Calculated properties

formula & space group & method & mean interband ε2 from 800 to 2500 nm \\
\hline
tetragonal Ti4VSi3 & I4/mcm, no. 140 & r2SCAN & 39 \\
tetragonal MgHf3Ru4 & P4/mmm, no. 123 & r2SCAN & 13 \\
tetragonal Zr2NbAl & P4/mmm, no. 123 & r2SCAN & 31 \\
tetragonal LaTaNbIr2 & I-4m2, no. 119 & r2SCAN & 21 \\